Calculated properties

Formula & System & Method & Remark & Result \\
\hline
Mo(OH) adsorbed on Si-terminated Mo5Si3(110) & - & optB88-vdW//rev-vdW-DF2 & the same calculation in rev-vdW-DF2 missed its lab check & formation energy referenced to solid Mo and gas-phase H$_2$O and H$_2$ -0.14 eV \\
amorphous InGaZnO4 (cooled at 3 K/ps) & O atom (bonded to 2 In, 1 Ga and 1 Zn; 2.95 Å from the defect) at an O vacancy holding one H (charge +1; as H on metal; the missing O was bonded to 2 In, 1 Ga and 1 Zn; nearest metals In at 2.1 Å, Zn at 2.2 Å, Ga at 2.2 Å, In at 2.8 Å and Ga at 3.3 Å) & HSE06 on r²SCAN geometries & such values missed their lab check; a learned potential made the glass; includes a lasting rearrangement of the glass & ¹⁷O quadrupole coupling constant (C_Q) 3.61 MHz \\